DFT results

| Compound | Space group | Theory | Result |
|---|---|---|---|
| Ru₄RhCoAl₆ | #99 | MACE-MPA-0 (machine-learned potential) | bulk modulus 199 GPa |
| ScGa₃C₃ | #194 | DFT-PBE | lattice constant a 3.391 Å; lattice constant c 17.33 Å |